First-principles data

With r²SCAN+rVV10, we obtain for GaPSiSe in P3m1 (on the lattice of GaPSiS) a calculated E_g (direct) of 2.197 eV.

With r²SCAN, we obtain for Rb5AuI4 in I4/mmm (+1.5% biaxial strain in the (001) plane) an ε_⊥ (normal to the (001) plane) of -0.285 %.

Calculations on Sc6In3P2N in C2/m with r²SCAN+D3(BJ) yield an electronic DOS in a window of about ±0.4 eV centered on the Fermi energy of 0.453 states/eV per atom and a mixing energy relative to Sc2InN and Sc2InP in the R-3m structure of 41.43 meV/atom.

Calculations on LiInSSe in I212121 with r²SCAN+D3(BJ) yield a lowest optical-branch frequency at the BZ center (negative for an imaginary mode) of 74.97 cm-1, an orientationally averaged electronic relative permittivity ε_r,∞ of 5.040 and a long-wavelength index of refraction (isotropic average) of 2.245.

Calculations on 3R-MoSSe in R3m (-0.75% biaxial strain in the (0001) plane) with PET-OMat-S+D3(BJ) (machine-learned potential) yield a strain-induced change in total energy of 1.695 meV/atom and a half-trace of the in-plane stress tensor (compression negative) of -1.898 GPa.

Calculations on TaPd6Al in P4/mmm with r²SCAN yield a crystallographic density D_x of 11.83 g cm⁻³, an average distance from each atom to its closest neighbor of 2.750 angstrom, a unit-cell parameter a of 3.905 angstrom, a unit cell dimension c of 7.787 angstrom and an average Pd-site bond length (12 nearest neighbors) of 2.759 angstrom.

With PET-OMAD-S (machine-learned potential), we obtain for Al6P5As in C222 (at 3 GPa) an isotropic average of the lattice thermal conductivity tensor at 300 K of 37.38 W/(m·K) and a mean phonon thermal conductivity κ_ph at 300 K, excluding phonon-isotope scattering of 37.38 W/(m·K).

With HSE06+D3, we obtain for SrO4Br2 in Ccce (on the lattice of SrO4Cl2) a calculated VBM–CBM gap of 3.27 eV.

With r²SCAN, we obtain for ScGaAl2N4 in P4mm a V/N of 9.5 Å^3/atom.

Calculations on In2AlGaTe4 in C2 with sX-LDA yield a calculated VBM–CBM gap of 0.00 eV.

With PBEsol, we obtain for MgCu2SiS4 in Pmn21 (-3.6% biaxial strain in the (010) plane, other dimensions held) a calculated VBM–CBM gap of 2.03 eV. In experiments on unstrained MgCu2SiS4 (orthorhombic, Pmn21), the band gap is 3.2 eV.

Calculations on GeS2 in I-42d (-1.2% uniaxial strain along [110]) with MACE-MPA-0 (machine-learned potential) yield a strain-induced change in total energy of 0.244 meV/atom and a uniaxial stress (+ tensile, − compressive) of -0.259 GPa.